First-principles data

Q: What does r2SCAN give for LiH3As2O7 (No. 12)?
A: The 1s-projected electron count per H site in the occupied bands is 0.3, the barycentre of the filled part of the H 1s band referenced to the valence band edge Ev is -6.13 eV, the 4s-projected electron count per As site in the occupied bands is 0.6, the barycentre of the filled part of the As 4s band referenced to the valence band edge Ev is -9.23 eV, the 4p-projected electron count per As site in the occupied bands is 1.2 and the barycentre of the filled part of the As 4p band referenced to the valence band edge Ev is -5.05 eV.